[transition-state theory on optB88-vdW//r2SCAN+rVV10] non-crystalline HfO2 with 6.7 surface OH groups per square nanometer, reaction O-H* + MoO2Cl2 → O-MoO2Cl* + HCl at a full inhibitor layer of bis(dimethylamino)dimethylsilane (bound by SiMe2(NMe2)2 + H* → SiC4H12N* + C2H7N; 1.7 per nm²), less one molecule per cell,, 1.19 nm² supercell, gas pressure 10 Pa (remark: not checked against measurements; a lower path may exist; from a constrained structure, not a true saddle; includes a rearrangement of the surface; one patch of a glass that a learned potential made; the top may be a constrained point on the way into the layer; with estimated vibrations): log10 of the site-normalised net rate (s⁻¹) at 250 °C, parallel reactions not considered = 4.2, log10 of the site-normalised net rate (s⁻¹) at 400 °C, parallel reactions not considered = 3.8, log10 of the site-normalised net rate (s⁻¹) at 550 °C, parallel reactions not considered = 3.2
[transition-state theory on rev-vdW-DF2//r2SCAN+rVV10] OH-terminated a-MoO3 (4.1 OH/nm²) as a model for molybdenum native oxide, reaction Ru(EtCp)2 → C14H17Ru* + H* (by C-H scission; Ru(EtCp)2 = bis(ethylcyclopentadienyl)ruthenium) at a full inhibitor layer of ethanol (bound by EtOH + OH* → C2H5O* + H2O; 3.4 per nm²), less one molecule per cell,, 1.46 nm² supercell, gas pressure 10 Pa (remark: not checked against measurements; from a constrained structure, not a true saddle; its electronic state is in doubt; one patch of a glass that a learned potential made; the adsorbed precursor is ionized, so this holds only at about one per cell; with estimated vibrations): Ea(from adsorbed state, 250 °C) in the Arrhenius rate law = 1.23 eV, log10 k_fwd (k_fwd in s⁻¹, adsorbed reactant) at 250 °C = 1.8, log10(forward TOF / s⁻¹) at 250 °C, without the back reaction = -6.1
[r2SCAN+rVV10] non-crystalline SiO2 with 4.1 surface OH groups per square nanometer, reaction [C4H12NSi]* + CoCp(CO)2 → [C4H12NSi]Co(C5H5)(CO)* + CO (CoCp(CO)2 = dicarbonyl(cyclopentadienyl)cobalt) at a full inhibitor layer of bis(dimethylamino)dimethylsilane (bound by SiMe2(NMe2)2 + H* → SiC4H12N* + C2H7N; 2.1 per nm²), less one molecule per cell,, cell footprint 1.45 nm² (remark: one patch of a glass that a learned potential made; the reference layer relaxed to a lower form; the slab has a lower form): Bader partial charge on the reacting N atom in the transition-state structure = -1.44 e, Bader partial charge on the reacting Co atom in the transition-state structure = 0.77 e, Bader partial charge on the reacting C atom in the transition-state structure = 0.99 e
[transition-state theory on rev-vdW-DF2//r2SCAN+rVV10] pristine Ru(0001), RuO4 adsorbed on a full inhibitor layer of 1-octanethiol (bound by OctSH → C8H17S* + ½ H2; 5.7 per nm²), less one molecule per cell,, cell footprint 1.57 nm² (remark: not checked against measurements; its electronic state is in doubt; the reference layer relaxed to a lower form; with estimated vibrations): Arrhenius activation energy of molecular desorption at 250 °C = 3.69 eV, decadic logarithm of the molecular desorption rate constant in s⁻¹ at 150 °C = -26.2, decadic logarithm of the molecular desorption rate constant in s⁻¹ at 250 °C = -17.8, decadic logarithm of the molecular desorption rate constant in s⁻¹ at 350 °C = -12.1
[transition-state theory on r2SCAN+rVV10] W(110) surface covered by half a monolayer of oxygen on triply coordinated sites in a (2×1) pattern, reaction Hf(NMe2)4 → Hf(NMe2)3* + NMe2* (Hf(NMe2)4 = tetrakis(dimethylamido)hafnium) at a full inhibitor layer of butanethiol (bound by BuSH → C4H9S* + ½ H2; 5.3 per nm²), less one molecule per cell,, 1.70 nm² supercell, gas pressure 10 Pa (remark: not checked against measurements; from a constrained structure, not a true saddle; the final products' energy is unknown; the reference layer relaxed to a lower form; with estimated vibrations): log10 of the site-normalised net rate (s⁻¹) at 150 °C, parallel reactions not considered = -35.0, log10 of the site-normalised net rate (s⁻¹) at 250 °C, parallel reactions not considered = -29.7, log10 of the site-normalised net rate (s⁻¹) at 350 °C, parallel reactions not considered = -26.0
[r2SCAN+rVV10] bare TiN(100) slab, inhibitor layer of p-toluidine (bound by toluidine → C7H8N* + ½ H2), inhibitor coverage 0.6 nm⁻² (molecules), 1.78 nm² cell: surface coverage θ from the molecules' van der Waals radii = 0.25, largest pinhole diameter = 10.6 angstrom, mean h_top of the molecules, measured from the surface = 4.2 angstrom
[optB88-vdW//r2SCAN+rVV10] bare Cu(111), reaction Ru(EtCp)2 → Ru(EtCp)* + EtCp* (Ru(EtCp)2 = bis(ethylcyclopentadienyl)ruthenium) at a full inhibitor layer of 1,3-diisopropylimidazol-2-ylidene (bound by IiPr → IiPr*; 1.3 per nm²), less one molecule per cell,, 1.48 nm² cell (remark: not checked against measurements): ETS − E(separated reactants) = 0.95 eV, activation barrier from the adsorbed state = 2.31 eV, reaction energy before product desorption, relative to the separated reactants = -0.51 eV